Computed values

Formula, Space group, Theory, Result
cadmium mercury telluride Cd5HgTe6, "P3m1, no. 156", DFT-LDA, effective mass of electrons 0.03 m_0
intermetallic Hf4Pt4ZnHg3, "P-1, no. 2", r2SCAN meta-GGA, ρ 16.27 g/cc; nearest-neighbor distance averaged over all atoms 2.719 Å; cell parameter a 4.927 Å; unit-cell edge length b 7.182 Å; c 7.184 Å; mean Zn–neighbor distance (12 nearest neighbors) 2.949 Å